Computed values

With PET-MAD-S 1.6 (machine-learned potential), we obtain for Sc4CSe2S (Cmmm) a G_VRH of 62.35 GPa, a Hill-averaged Young's modulus of 153.0 GPa, a largest normal-mode wavenumber at the simulation cell's Brillouin-zone center of 461.7 cm-1, an enthalpy of mixing ΔH_mix from the Cmmm end members Sc4CSe3 and Sc4CS3 of 54.44 meV atom⁻¹, a νH of 0.227 and a longitudinal sound velocity vl (polycrystalline) of 6.340 km s⁻¹.